Simulation summary

Calculations on Zr4Pd4Cu4Ga2AlIn [I-42m, tetragonal] with PET-OMAD-S (machine-learned potential) yield an E_form of -0.6 eV/atom.
Calculations on Y3PdNiCuSi3 [P-6, hexagonal] with r²SCAN yield an E_form of -0.7 eV/atom.
With r²SCAN, we obtain for GeO2 [Ama2, orthorhombic] a threshold energy for strong absorption (10 per micrometer) of 5.242 eV, a reflectance R at λ = 589 nm of 6.032 %, an index of refraction at 589 nm of 1.651, an extinction coefficient κ (λ = 589 nm) of 0.000 and an index of refraction at 193 nm of 1.926. Experiment gives GeO2 (amorphous) a refractive index of 1.607 (at 589 nm).
Calculations on L12 PtNi3 [Pm-3m, cubic] with optPBE-vdW yield a computed band gap of 0.0 eV.
Calculations on Ag2CaCl4 [C2/m, monoclinic] with PET-OMAD-S (machine-learned potential) yield a Hill shear modulus of 7.56 GPa, a modulus of elasticity (Hill average) of 20.52 GPa, a Poisson's ratio (Hill) of 0.357, a longitudinal wave speed cL in a polycrystal of 3.000 km/s, a S-wave velocity of the polycrystalline material of 1.416 km/s and a Debye temperature derived from elastic moduli of 162.2 K.
With HSE06+D3, we obtain for Hf3ZrS8 [R-3m, rhombohedral] (+1.2% uniaxial strain along [1-100]) a lattice parameter a of 7.320 angstrom, a lattice parameter c of 18.37 angstrom, a ρ of 5.197 g/cm^3, an avg. NN distance rNN of 2.535 angstrom, a minimum distance from S to its nearest neighbors of 2.532 angstrom and a longest S–neighbour distance in the first coordination sphere of 2.565 angstrom.
Calculations on cinnabar (HgS) (+3% shear strain between [1-100] and [11-20]) with GW (G0W0@r2SCAN) yield a computed lowest direct bandgap of 2.813 eV. Experiment gives unstrained HgS (cinnabar (alpha), P3121) a band gap of 2.1 eV (direct).
With r²SCAN, we obtain for ScGa2Al2 [I4/mmm, tetragonal] an E_form of -0.3 eV/atom.
With LDA, we obtain for SbGaSe2Te [R3m, rhombohedral] (at 8 GPa) (remark: doubtful: the average over energy may be far from the value at the Fermi level itself, and can even change the other way) a near-Fermi-level density of states (DOS, window half-width ≈ 0.2 eV) of 0.275 states/eV per atom.
Calculations on Ba2SrTi3O9 [Cm, monoclinic] with SevenNet-l3i5 (machine-learned potential) yield a Hill shear modulus of 36.18 GPa, a modulus of elasticity (Hill average) of 97.08 GPa, a Poisson's ratio (Hill) of 0.342, a longitudinal wave speed cL in a polycrystal of 5.239 km/s, a S-wave velocity of the polycrystalline material of 2.570 km/s and a Debye temperature derived from elastic moduli of 364.2 K.
With r2SCAN+rVV10, we obtain for CoRu2Au [P4/mmm, tetragonal] (remark: doubtful) a magnetic moment per atom of 1.3 Bohr magnetons per atom.
Calculations on CuMgAlSe3 [Cm] with AM05 (remark: doubtful) yield a hole effective mass (harmonic mean over directions) of 0.886 m0.